Calculated properties

With HSE06, we obtain for Sc on Zr's site next to Y on Zr's site in monoclinic ZrO2 (P21/c) (remark: shallow levels aren't counted) a minimum stable defect charge q of -2 e.
With HSE06, we obtain for the complex formed by H in an interstitial position and the Hf vacancy in monoclinic hafnium oxide (remark: the host may rearrange around v_Hf–H_i(-5); v_Hf–H_i(-5) may not be converged; shallow levels aren't counted) a minimum stable defect charge q of -5 e.
With HSE06, we obtain for Mg on Hf's site next to Y on Zr's site in HfZrO4 (Pc) (an ordered alloy) (remark: shallow levels aren't counted) a minimum stable defect charge q of -3 e.